Within CCSD(T)//ωB97X-D3(BJ), the vapor-phase conversion of NbHCl₄ and BH₃ into NbH₂Cl₃ and BH₂Cl by exchange of ligands (remark: not checked against measurements) is found to have a reaction enthalpy at 298 K of 31.1 kJ/mol.

Within PW6B95-D3(BJ)//ωB97X-D3(BJ), the protonolysis reaction GaF₃(g) + H₂O₂(g) → Ga(OOH)F₂(g) + HF(g) is found to have a reaction enthalpy at 298 K of 24.6 kJ/mol.